1. IrPTe (P213), (001) surface, 12.0 Å film: DFT (r2SCAN) CBM depth below vacuum 4.6 eV
2. CdPb$_{3}$S$_{2}$Se$_{2}$ (11$\bar{2}$0) surface (No. 166), slab thickness = 6.2 Å: DFT-PBEsol CBM depth below vacuum 4.4 eV